{"formula": "clean (110)-oriented RuAl surface", "case": "O atom (bonded to W, and to Al and Ru of the surface) of intact adsorbed WOCl4, surface coverage 1.00 nm⁻²", "xc": "RPBE ΔSCF on r2SCAN+rVV10 geometries", "remark": "not checked against measurements; at best metastable, as a reacted form is lower", "O 1s core-electron binding energy shift (ΔCEBE) relative to O bound to W in an isolated WOCl4 molecule once the adsorbate-free substrate's work function is added [eV]": -3.27}
{"formula": "reaction in which aqueous F⁻ cleaves the Si-Br bond of SiH3-Br", "case": "extra explicit waters: 3, etchant: 1 M, mechanism: associative", "xc": "ωB97M-V/SMD//B3LYP-D4", "remark": "this method missed its lab check; no saddle was found, so a constrained structure stands in for it; in ωB97M-V/SMD it lies below a neighboring minimum, so is no barrier from that side", "free energy of the Si–F bond-forming transition state TS1 relative to the isolated reactants at 25 °C [kJ/mol]": 28.8}
{"formula": "amorphous Si3N4 slab terminated by NH2 (4.3 nm⁻²) and NH (4.3 nm⁻²)", "case": "Br atom (in Br3Hf; bonded to Hf; accepting an H bond from N; one of 2 alike) of reacted HfBr4 (split into Br3Hf (on N) and Br (on Si)), surface coverage 0.86 nm⁻²", "xc": "r2SCAN ΔSCF on r2SCAN+rVV10 geometries", "remark": "its lab check passed, but had no case like this; one small patch, and a learned potential made the glass; the surface is metastable, as it has a lower form; other products may be lower", "Br 3d5/2 core ionization energy (relative to the vacuum level of the surface with no adsorbate, calibrated using one experimental peak) [eV]": 73.35}
{"formula": "CH(SiCl3)CHCHCHCH ring adsorbed on Ni/Si-terminated NiSi(111)", "xc": "rev-vdW-DF2", "remark": "this method missed its lab check on binding energies", "free energy of adsorption with harmonic vibrational contributions at 200 °C and 10 Pa [eV]": -0.40, "free energy of adsorption with harmonic vibrational contributions at 300 °C and 10 Pa [eV]": -0.08, "free energy of adsorption with harmonic vibrational contributions at 400 °C and 10 Pa [eV]": 0.24}
{"formula": "the reaction Co(CH2CHCH2)(CO)2* → Co(CH2CHCH2)(CO)* + CO* on Co/Si-terminated CoSi(100)", "xc": "harmonic transition-state theory on RPBE//rev-vdW-DF2", "remark": "the barrier may be too low, as DFT didn't follow the whole path", "log10(k_f/s⁻¹) at 200 °C": 11.5, "log10(k_f/s⁻¹) at 300 °C": 11.7, "log10(k_f/s⁻¹) at 400 °C": 11.9, "base-10 logarithm of the per-site reverse rate constant in s⁻¹ at 300 °C and unit coverages": 5.2}
{"formula": "SiO2 on Si(001)", "case": "Si atom (bonded to 1 F at 1.59 Å, 1 O at 1.62 Å and 2 Si at 2.32 to 2.33 Å; bonded to the added F; 1.3 Å into the Si from the interface) at a Si dangling bond (backed by two Si and one O) with added F (charge 0; 0.7 Å into the Si from the interface) in a stack", "xc": "PBEsol ΔSCF on HSE06 geometries", "remark": "atoms' shifts narrowly missed their lab check; one small model of the interface; the frozen core made Si's shifts 12% too large in test molecules", "Si 2p CLS vs. the same atom with the defect absent [eV]": 0.76, "initial-state term of ΔE_B(Si 2p) relative to the same atom in the defect-free model [eV]": 0.62, "final-state contribution to the Si 2p core-level shift relative to the same atom without the defect [eV]": 0.14}
{"formula": "fluorinated (10-10)-oriented wurtzite ZnO, fluorine areal density 11.9×10¹⁴ cm⁻²", "case": "reaction Zn* + 2 F* + SiH4(g) → Zn vacancy + ZnHF(g) + SiH3F(g) at a top Zn atom (originally bonded to 4 F and 1 O), surface area of 1.34 nm² per cell", "xc": "HSE06-D3(BJ)//r2SCAN+rVV10", "remark": "r2SCAN+rVV10 missed its lab check on which materials etch; the surface is metastable, as it has a lower form", "overall reaction energy, normalized per atom removed [eV]": 1.74}
{"formula": "amorphous In-Ga-Zn-O (In:Ga:Zn = 1:1:4)", "case": "Zn atom (bonded to 4 O; 2.42 Å from the defect) at interstitial H (charge +1; as a hydroxyl; nearest metals Zn at 2.3 Å, Zn at 2.4 Å, Zn at 2.4 Å, In at 2.5 Å and Zn at 2.6 Å)", "xc": "r²SCAN", "remark": "such values missed their lab check; a learned potential made the glass; includes a lasting rearrangement of the glass", "zinc-67 quadrupolar coupling C_Q [MHz]": 11.1, "quadrupolar asymmetry parameter η_Q": 0.51}
{"formula": "gas-phase reaction TaCl4(NiPr2) → TaHCl4 + iPrN=CMe2", "xc": "r2SCAN-D4//PBE0-D3(BJ)", "remark": "not checked against measurements; the saddle lies below the separated products", "one-step activation enthalpy at 298 K [kJ/mol]": 177.1}
{"formula": "the gas-phase ligand exchange Ta(CH3)3Cl2 + SiH2Cl2 → Ta(CH3)2Cl3 + SiH2ClCH3", "xc": "ωB97M-V//ωB97X-D3(BJ)", "remark": "not checked against measurements", "enthalpy change from reactants to products at 298 K [kJ/mol]": -65.9, "free enthalpy of reaction Δ_rG at 100 °C and 1 bar [kJ/mol]": -68.0, "free enthalpy of reaction Δ_rG at 200 °C and 1 bar [kJ/mol]": -68.9, "free enthalpy of reaction Δ_rG at 300 °C and 1 bar [kJ/mol]": -69.9, "free enthalpy of reaction Δ_rG at 400 °C and 1 bar [kJ/mol]": -71.0}
{"formula": "dissociative (e,2e) reaction of gas-phase LaCl2Br leading to neutral LaClBr and the Cl⁺ ion", "xc": "ωB97M-V//ωB97X-D3(BJ)", "remark": "not checked against measurements", "0 K thermochemical limit for the reaction [eV]": 18.40}
{"formula": "C2H6 adsorbed on Al-terminated Al3Ti(110)", "xc": "rev-vdW-DF2", "remark": "this method missed its lab check", "ΔE_ads (negative for stable adsorption) [eV]": -0.20, "reaction energy of formation from gaseous CH4 and gaseous H2 [eV]": 0.51}
{"formula": "the reaction AlH2(CH2CHCH2)* → AlH(CH2CHCH2)* + H* on Al/Ir-terminated IrAl(110)", "xc": "optB88-vdW//rev-vdW-DF2", "remark": "this method puts whole depositions too far uphill; a bond is so stretched that an adsorbate may be little more than its pieces", "reaction energy relative to isolated adsorbed species, without coadsorbate interactions [eV]": -0.12}
{"formula": "amorphous In-Ga-Zn-O (In:Ga:Zn = 4:2:3)", "case": "O atom (neighbours In at 2.14 Å (which has 4 O), In at 2.17 Å (6 O), In at 2.37 Å (6 O), In at 2.38 Å (7 O); 2.74 Å from the defect) at an O vacancy holding one H (charge +1; as H on metal; the missing O was bonded to 2 In and 2 Zn; nearest metals Zn at 1.8 Å, Zn at 1.9 Å, In at 2.0 Å, In at 2.6 Å and In at 3.7 Å)", "xc": "r²SCAN", "remark": "not checked against measurements; a learned potential made the glass; without the cell's charged background, about 0.2 eV higher per unit of positive charge; with the core hole its sign may differ", "O 1s binding energy shift in the initial-state approximation, relative to the O mean in the pristine film [eV]": 0.34, "O 1s binding energy shift without final-state effects, relative to the same atom in the absence of the defect [eV]": 0.44}
{"formula": "an isolated pair of neutral Ba and Hf atoms", "case": "lowest electronic state found", "xc": "scalar-relativistic r2SCAN", "E_HOMO at R = 0.4 Å [eV]": -5.00, "E_HOMO at R = 0.45 Å [eV]": -3.20, "E_HOMO at R = 0.5 Å [eV]": -4.83, "E_HOMO at R = 0.6 Å [eV]": -4.38, "E_HOMO at R = 0.7 Å [eV]": -2.34, "E_HOMO at R = 0.8 Å [eV]": -3.71}
{"formula": "defective SrTiO3 in the perovskite structure with 1 Sr vacancy and 1 Ti-site W per 4 f.u.", "case": "lowest-energy configuration found, zero stress, space group P1, pseudocubic axes with a ≤ b ≤ c", "xc": "PBEsol on r2SCAN+rVV10 geometries", "remark": "this method missed its lab check", "aa component of the electronic dielectric tensor": 6.22, "high-frequency dielectric constant along b": 6.18, "electronic (ion-clamped) permittivity along c": 5.97}
{"formula": "process PbBr(g) + e⁻ → Pb⁺(g) + Br(g) + 2e⁻", "xc": "B2GP-PLYP-D3(BJ)//ωB97X-D3(BJ)", "remark": "not checked against measurements", "0 K thermochemical limit for the reaction [eV]": 9.82}
{"formula": "tin-doped ZrO2, monoclinic P21/c polymorph, 12.5% cation-site doping", "case": "unstressed, disorder represented by a single Zr28Sn4O64 quasirandom cell", "xc": "HSE", "ε_r^S (static, mean)": 19.5, "smallest principal component of the clamped static dielectric tensor": 15.9, "intermediate principal value of the clamped static dielectric tensor": 20.0, "largest principal static dielectric constant at fixed strain": 22.8}
{"formula": "4H-SiC", "sg": "P63mc", "case": "interstitial F, in its lowest form at each charge", "xc": "DD-r2SCAN", "remark": "not checked against measurements", "relaxation volume of the defect with charge +1, electron chemical potential at the VBM [Å3]": 10.0, "relaxation volume for q = +1, E_F at the CBM [Å3]": 10.5, "dE_f/dε_∥ ((001) biaxial strain, tension positive, charge state +1, E_F = E_VBM) [meV/%]": -88, "dE_f/dε for uniaxial stress ∥ [100] (ε > 0 in tension, q = +1, E_F = E_VBM, min. over orientations) [meV/%]": -37, "max ∂E_form/∂ε for [100] uniaxial stress, tension positive, maximum taken over orientations, charge state q = +1, ε_F = VBM [meV/%]": -31}
{"formula": "amorphous indium gallium oxide with an atomic In:Ga ratio of 2:1", "case": "Ga atom (bonded to 4 O at 1.81 to 1.89 Å), pristine structure from quench run 2", "xc": "r²SCAN", "remark": "such values missed their lab check; a learned potential made the glass", "nuclear quadrupole coupling constant C_Q of ⁷¹Ga [MHz]": -16.2, "quadrupolar asymmetry parameter η_Q": 0.87}
{"formula": "TiO2 (rutile)", "case": "C2/c film, (111) orientation, epitaxially clamped to MoO2", "xc": "r2SCAN+rVV10", "remark": "not checked against measurements", "relative contribution of O orbitals to the VB edge": 0.96, "Ti weight at the conduction band minimum (CBM)": 0.95, "O weight at the conduction band minimum (CBM)": 0.05}
{"formula": "amorphous In-Ga-Zn-O (In:Ga:Zn = 4:1:1)", "case": "In atom (bonded to 6 O; 3.48 Å from the defect) at an O vacancy holding one H (charge -1; as H on metal; the missing O was bonded to 4 In; nearest metals In at 1.8 Å, In at 2.0 Å, In at 2.6 Å, In at 2.8 Å and In at 3.4 Å)", "xc": "r²SCAN", "remark": "not checked against measurements; a learned potential made the glass; it may ionize in a larger cell; metals trap two of the electrons, and in HSE06 such forms are almost never as stable as charge +1; without the cell's charged background, about 0.2 eV higher per unit of positive charge; with the core hole its sign may differ", "In 1s binding energy shift in the initial-state approximation, relative to the In mean in the pristine film [eV]": -0.06, "In 1s binding energy shift without final-state effects, relative to the same atom in the absence of the defect [eV]": 0.51}
{"formula": "molybdenum mononitride", "sg": "Pnma, orthorhombic", "case": "vacancy-mediated copper diffusion, substituting for Mo, with an Mo vacancy partner, cell setting b < c < a", "xc": "PBEsol on r2SCAN geometries", "remark": "not checked against measurements; the perfect host can distort, which makes this less sure; a structure wasn't relaxed in its final electronic state; activation energies built on it missed their lab check", "migration energy along [010] [eV]": 2.82, "upper-bound migration barrier for diffusion in the (100) plane [eV]": 3.07, "upper bound on the 3D migration barrier [eV]": 3.33, "highest saddle-point energy for solute jumps, relative to the most stable solute–vacancy pair [eV]": 2.82}
{"formula": "amorphous HfO2 with 6.7 OH per nm²", "case": "reaction O-H* + Hf(MeCp)2Me2 → O-Hf(MeCp)Me2* + MeCpH (Hf(MeCp)2Me2 = dimethylbis(methylcyclopentadienyl)hafnium) at a full inhibitor layer of butanethiol (bound by BuSH + OH* → C4H9S* + H2O; 3.3 per nm²), less one molecule per cell,, 1.19 nm² cell, gas at 10 Pa", "xc": "transition-state theory on rev-vdW-DF2//r2SCAN+rVV10", "remark": "not checked against measurements; an unconfirmed saddle; one patch of a glass that a learned potential made; the separated products may be too high; with estimated vibrations", "log10(net TOF / s⁻¹) at 150 °C, without competing reactions": -9.8, "log10(net TOF / s⁻¹) at 250 °C, without competing reactions": -8.4, "log10(net TOF / s⁻¹) at 350 °C, without competing reactions": -7.5}